{"formula": "the gas-phase ligand exchange RuF5 + SiH3N(CH3)2 → Ru(N(CH3)2)F4 + SiH3F", "xc": "ωB97X-D3(BJ)", "length of the newly formed Ru–N bond in the first product [Å]": 1.77, "Ru-N Mayer BO (bond formed, product 1)": 1.42, "Ru Hirshfeld charge (first product) [e]": 0.84, "length of the newly formed Si–F bond in the second product [Å]": 1.61, "Si–F Mayer bond order in the second product (new bond)": 1.06, "net charge on Si in the second product from Hirshfeld population analysis [e]": 0.43}
{"formula": "gas-phase reaction Ru(C2H5)Cp(CO)2 + Si(NH2)(OSiH3)3 → Ru(NHSi(OSiH3)3)Cp(CO)2 + C2H6", "case": "second reactant: a molecular model of an amino group on oxide; surface modeled: silicon oxynitride", "xc": "ωB97X-D3(BJ)", "length of the newly formed Ru–N bond in the first product [Å]": 2.08, "Ru-N Mayer BO (bond formed, product 1)": 0.70, "Ru Hirshfeld charge (first product) [e]": 0.39, "length of the newly formed H–C bond in the second product [Å]": 1.10, "H–C Mayer bond order in the second product (new bond)": 0.98}